First-principles data

| formula | space group | system | theory | remark | result |
|---|---|---|---|---|---|
| Ag2InAsSe4 | Aem2 | - | PET-MAD-S 1.6 (machine-learned potential) | - | volume 27.6 A^3/atom |
| Sc3In2Al3N8 | P2/m | tin-on-aluminum substitution (site 1 of 2), 1 out of 6 | HSE06 hybrid DFT | - | calculated largest energy gap near the Fermi level 2.652 eV; calculated gap between the highest occupied and lowest unoccupied levels 0.000 eV |
| ilmenite ZnSnO3 | - | chromium-on-tin substitution, 1 out of 8 | SOGGA11 | doubtful: it includes the strain energy of another functional's geometry | energy of substitution 0.09 eV |
| HfCu2Al(10-10) | P63/mmc | d_slab = 3.6 Å | rev-vdW-DF2 | - | DOS near EF (about ±0.2 eV) 0.844 states/eV per atom |